Computed values

trigonal CsRbLiRhBr$_{6}$ in P3m1, (11$\bar{2}$0) in-plane biaxial strain of +3% / B3PW91 / calculated energy gap 3.33 eV
monoclinic Lu$_{4}$N$_{2}$S$_{2}$Se in C2/m / PBEsol / m$_{h}$* (harmonic average over directions) 0.548 m_0
RbO2Cl in Cmcm / HSE06+BSE / binding energy of the lowest Q = 0 exciton 3.417 eV / energy of the lowest optically active exciton 3.613 eV
Ba2NF in R-3m, at 2 GPa / PBEsol (remark: without LO-TO splitting) / maximum zone-center phonon frequency (no LO-TO splitting) 398 cm⁻¹
Mg3HgO4 in C2/m / r2SCAN / m$_{h}$* (harmonic average over directions) 1.229 m_0
Ga4SbAsBi2 in I-4 / PBEsol / lowest optical phonon frequency at Γ (imaginary shown as negative) 39.82 cm⁻¹
Cd2Hg2STe3 in P3m1 / PET-MAD-S 1.6 (machine-learned potential) / volume 32.9 Å^3/atom
AgCuS in Cmcm / PBEsol / E$_{form}$ -0.11 eV atom⁻¹